Simulation summary

Compound, Space group, System, Method, Remark, Result
LaScS₃, P3m1, -, GGA-PBE, doubtful, electron effective mass 1.65 m_0
TiCrO4, Pmn21, -, PW91, -, net magnetic moment μ 0.3 μ_B/atom
Rh₅PtB₆, R32, (0001) in-plane biaxial strain of +1%, MACE-MPA-0 (machine-learned potential), -, volume per atom 10 Å3/atom
Sc₂AlAs₃, P-6m2, -, PW91, -, DOS within ~0.2 eV of EF 0.195 states/eV per atom
NaNbS₂, P6₃/mmc, lattice fixed to that of NaNbSe₂, PET-OMat-S (machine-learned potential), -, elastic constant C44 18.73 GPa
MgZn3O4, Cc, -1% biaxial strain in the (001) plane, GGA-PBEsol, -, electron effective mass 0.21 m_0
HfZr₂N₃, I4/mmm, -, GGA-PBEsol, -, DOS within ~0.2 eV of EF 0.314 states/eV per atom
Al₂PbSnO₆, Pmm2, -, GGA-PBE, -, volume per atom 19 Å3/atom
Ge₈SSe₇, Pm, (001) in-plane biaxial strain of +2.4%, DFT-LDA, -, volume per atom 22 Å3/atom
HfZrSnSe₆, P3m1, (0001) in-plane biaxial strain of -1%, PBE+D3(BJ), -, volume per atom 24 Å3/atom
HfSSe, P3m1, -, PBE+D3(BJ), -, volume per atom 23 Å3/atom
CrNbS4, P-6m2, -, GGA-PBEsol, doubtful: it includes the strain energy of another functional's geometry, ΔHf -0.9 eV per atom